tetragonal BiOBr (space group P4/nmm), nanosheet, 1-layer slab by MACE-MPA-0+D3(BJ) (machine-learned potential) -> cleavage energy 0.37 J/m2
PAsO4 (space group Pnma), nanosheet, 2 monolayers by PBE+D3(BJ) -> cleavage energy 0.88 J/m2
Hf2ZrS2Se4 (space group Cm), nanosheet, 1-layer slab by rVV10 -> cleavage energy 0.37 J/m2
C (space group R-3m), nanosheet, 3 monolayers by LDA -> cleavage energy 0.11 J/m2
GaGeTe (space group R-3m), nanosheet, 2 monolayers by PBE+D3(BJ) -> cleavage energy 0.32 J/m2
CuSn3O4 (space group Pmm2), nanosheet, 2 monolayers by PBE+D3(BJ) -> cleavage energy 0.46 J/m2
YCl3 (space group C2/m), sheet, 2 layers by PBE+D3(BJ) -> cleavage energy 0.16 J/m2
epsilon-MoO3, nanosheet, 2 monolayers by rev-vdW-DF2 -> cleavage energy 0.28 J/m2